Computed values

## c-BN, V(N) center, charge 0, spin 1/2, about D2d symmetry, nucleus: B with 4 N at 1.56 Å, 2.48 Å from the atom with the most spin, mean of 4 alike
HSE results
quadrupole coupling eQVzz/h of ¹¹B: 0.01 MHz
net spin on the atom (in its Voronoi cell): 0.006 electrons
net s spin on the atom (in its PAW sphere): 0.001 electrons
net p spin on the atom (in its PAW sphere): 0.002 electrons